Computed values

| Compound | Symmetry | Case | Method | Lowest optical phonon at the zone centre (negative if imaginary) [cm⁻¹] |
|---|---|---|---|---|
| BeGeP2 | I-42d | - | PBEsol | 131.8 |
| Sr2Ca2Bi2S | #139 | -3% uniaxial deformation along [001] | PBEsol | 41.86 |